r²SCAN run on (101)-oriented orthorhombic lanthanum orthoborate surface finished: ionization potential (IP) = 5.70 eV
HSE06 run on SrZn2O3 (Immm) (remark: without LO-TO splitting) finished: maximum zone-center phonon frequency (no LO-TO splitting) = 589 cm⁻¹
HSE06 run on Ba3CaTiWO9 (P63mc) finished: formation energy per atom = -2.96 eV per atom
a photodiode's simulation (drift-diffusion from r2SCAN+rVV10 and HSE06, with an input set by hand) run on BaAg4Te3 (Cmcm), wavelength: 850, thickness: 1500, diameter: 30, bias: 3, gap: HSE06, bands: hse06, electron mobility: 250, hole mobility: 35 (remark: with an input set by hand) finished: bandwidth (BW) as a photodiode = 11.23 GHz, QE (λ = 850 nm) = 100 %, η × f_3dB = 11.22 GHz, J_sat = 1277.2 A/cm²